Compound & Space group & System & Method & Remark & Result \\
\hline
trigonal Cs1 Fe1 Mo2 O8 & P$\bar{3}$ & neutral copper in an interstitial position (Cu$_\text{i}$), 36-atom cell, chemical potentials of the pure elements & optPBE-vdW & not the ground state; doubtful: it includes the strain energy of another functional's geometry & formation energy 0.55 eV \\
monoclinic Al2 Ni1 Pt3 & C2/m & iridium substituting for platinum (IrPt) (next to 6 Al, 2 Ni and 4 Pt), on 1 of 18 sublattice sites & DFT-r2SCAN & - & lattice constant a 3.905 Å; lattice constant b 11.85 Å; lattice constant c 3.554 Å; mean distance from the doped site to its 12 nearest neighbours 2.684 Å; change in volume per atom -0.252 % \\
rhombohedral Cd3 Mg1 S2 Se2 & R3m & - & DFT-r2SCAN & - & lattice constant a 4.206 Å; lattice constant c 41.37 Å \\
Mg2CdZn3S6 & Cm & neutral Cd-on-Mg antisite (site 2 of 2), 24-atom cell, from the pure elements & PBEsol+D3 & doubtful: it includes the strain energy of another functional's geometry & formation energy 1.56 eV \\
orthorhombic SiS$_2$ & - & - & M06-SX & - & computed widest gap near the Fermi level 4.464 eV; computed gap between filled and empty levels 4.464 eV \\
δ-Al$_3$Ni$_2$ & - & copper substituting for nickel (CuNi), on 1 of 18 sublattice sites & DFT-r2SCAN & - & density of states within about 0.4 eV of the Fermi level 0.246 states/eV per atom \\
tetragonal C1 Co1 Fe2 Y1 & P4/mmm & - & DFT-HSE06 & - & magnetic moment 1.24 μB per atom \\
trigonal Cu8 In3 Sn1 & P3m1 & neutral vacancy on the indium sublattice (VIn) (next to 12 Cu, 1 In and 3 Sn), periodic cell with 36 atoms & DFT-HSE06 & - & density of states within about 0.4 eV of the Fermi level 0.224 states/eV per atom \\
Ca2Au3InGa4 & P-4m2 & - & r2SCAN+SOC & - & density of states within about 0.4 eV of the Fermi level 0.362 states/eV per atom \\
ZrAuCu4 & F-43m & - & DFT-r2SCAN & - & computed band gap 0.00 eV \\
cubic Fe4 Ge1 Si3 & Im$\bar{3}$m & - & DFT-HSE06 & - & computed band gap 0.00 eV \\
L12 Fe$_3$Ge & - & ruthenium substituting for iron (RuFe), on 1 of 24 sublattice sites & r2SCAN+rVV10 & doubtful & net spin moment of the cell 60.57 μB \\
cubic Au1 H3 Ti3 & Pm$\bar{3}$n & neutral antisite titanium on the gold sublattice (TiAu), periodic cell with 28 atoms & DFT-r2SCAN & - & mean outward shift of the defect site's first shell of neighbours -0.012 Å; largest shift of a host atom 0.065 Å \\
La2Au3 & I4/mmm & Pt substituting for Au (next to 6 Au and 8 La), 1 in 15 & DFT-r2SCAN & - & lattice constant a 3.849 Å; lattice constant c 16.81 Å; mean distance from the doped site to its 14 nearest neighbours 3.472 Å; change in volume per atom -1.034 % \\
Hf5Co2Au & I4/mcm & neutral Hf-on-Co antisite, 32-atom cell & DFT-r2SCAN & - & mean outward shift of the defect site's first shell of neighbours 0.147 Å; largest shift of a host atom 0.365 Å \\
orthorhombic Ge1 Nb1 Ta1 & Pnma & (001) facet, 8.4 Å slab & DFT-r2SCAN & - & mean distance to the nearest neighbour 2.631 Å; distance between the film's outermost nuclei 6.832 Å; shortest distance between two atoms 2.610 Å \\
trigonal Ge2 Si1 Ti6 & P31m & arsenic substituting for silicon (AsSi), on 1 of 6 sublattice sites & r2SCAN+SOC & - & substitution energy -0.72 eV \\
Ba3Sc2Bi4 & C2/m & (010) surface, 4.9 Å film & DFT-HSE06 & - & computed smallest direct gap 1.337 eV \\
Zr2Pt2AlBi & I-42d & - & PET-OMat-S+D3(BJ) (machine-learned potential) & without LO-TO splitting & highest zone-center phonon 313 cm⁻¹ \\
cubic perovskite BaOsO$_3$ & - & neutral vacancy on the osmium sublattice (VOs), periodic cell with 35 atoms & DFT-r2SCAN & - & density of states within about 0.4 eV of the Fermi level 0.311 states/eV per atom; spin polarisation near the Fermi level 21.85 %; net spin moment of the cell 13.96 μB; largest spin moment on one atom 1.117 μB \\
orthorhombic Mo1 Nb11 & Cmmm & (010) facet, 20.8 Å slab & BEEF-vdW & doubtful: it includes the strain energy of another functional's geometry & surface energy 2.25 J/m² \\
rhombohedral In$_2$O$_3$ & - & gold substituting for indium (AuIn), dopant: Au, 6.25% & DFT-HSE06 & - & lattice constant a 5.496 Å; lattice constant c 14.57 Å; mean distance from the doped site to its 6 nearest neighbours 2.209 Å; change in volume per atom 0.180 % \\
monoclinic I6 Sn1 Sr2 & C2/m & - & r2SCAN+D3(BJ) & - & hole mass (harmonic mean over directions) 1.061 m_e \\
monoclinic Ga1 In3 O16 V4 & C2 & - & DFT-HSE06 & - & formation energy -2.08 eV per atom \\
Y2Cu2O2SeS & Imma & - & evGW0@r2SCAN & - & computed band gap 2.29 eV \\
monoclinic Ba1 Co1 O8 S2 & C2/m & neutral helium in an interstitial position (He$_\text{i}$), periodic cell with 36 atoms & PBEsol+DMFT & - & largest lasting moment of a d shell in the paramagnet 2.876 μB; largest instantaneous moment of a d shell 2.898 μB \\
Fe2Bi3SbF16 & Cm & - & PET-OMat-S (machine-learned potential) & - & transverse speed of sound in a polycrystal 1.967 km/s; elastic Debye temperature 263.0 K \\
rhombohedral C1 N1 Ti1 Zr1 & R3m & neutral antisite titanium on the zirconium sublattice (TiZr), periodic cell with 28 atoms & SG4 & - & density of states within about 0.4 eV of the Fermi level 0.312 states/eV per atom \\
trigonal Cs2 H6 Si1 & P$\bar{3}$m1 & (11$\bar{2}$0) facet, 5.7 Å slab & DFT-r2SCAN & - & electron affinity 1.28 eV \\
Sc4SbTe3 & Cmmm & Sn substituting for Sb, 1 in 4 & BEEF-vdW & - & density of states within about 0.4 eV of the Fermi level 0.706 states/eV per atom \\
monoclinic Al2 Ga3 In3 Sb8 & Cm & germanium substituting for gallium (GeGa) (site 1 of 3), on 1 of 9 sublattice sites & DFT (LDA) & - & computed gap between filled and empty levels 0.000 eV \\
MgS2 & R-3m & (11-20) surface, 7.9 Å film & r2SCAN+D4 & - & ionization energy 5.41 eV \\